{"formula": "Cr4SiS8", "sg": "F-43m", "xc": "Boltzmann equation in r²SCAN", "remark": "without scattering by spins", "ratio of maximum to minimum directional lattice thermal conductivity at 300 K from the Boltzmann transport equation with the r2SCAN functional": 1.00, "lattice thermal conductivity along the least conductive direction at 300 K (BTE, r2SCAN) [W/mK]": 13.44, "lattice thermal conductivity (κ_xx + κ_yy + κ_zz)/3 at 300 K in r2SCAN [W/mK]": 13.44}